α-MnMoO4 [C2/m] by r²SCAN+U => largest atomic moment 4.16 μB, magnetisation 0.00 T, lead of parallel spins over the best other order -4 meV per magnetic atom
monoclinic Li3Cu2O4 [C2/m, #12] by r²SCAN (remark: the magnetic order is undecided) => largest atomic moment 0.36 μB, magnetisation 0.13 T, size of the spin polarisation at Fermi level 100 %, lead of parallel spins over the best other order 1 meV per magnetic atom
CuV2Te4 [Fd-3m] by r²SCAN+rVV10 => largest atomic moment 1.96 μB, magnetisation 0.24 T, size of the spin polarisation at Fermi level 53 %, lead of parallel spins over the best other order 29 meV per magnetic atom
Li2CaGd3Ru2O12 [P1] by r²SCAN (remark: the magnetic order is undecided) => largest atomic moment 6.86 μB, magnetisation 0.00 T, lead of parallel spins over the best other order -1 meV per magnetic atom